Calculated properties

Within SCAN+rVV10, a neutral Ge antisite on the Hf site (site 2 of 2) in Hf2TiGeO8 in P2 (36-atom supercell, referenced to the pure elements) (remark: doubtful: it includes the strain energy of another functional's geometry) is found to have an energy of formation of 6.62 eV.
Within OFR2, the neutral Al self-interstitial in YGa4Al in Pmma (48-atom supercell, referenced to the pure elements) (remark: doubtful: it includes the strain energy of another functional's geometry) is found to have an energy of formation of -0.12 eV.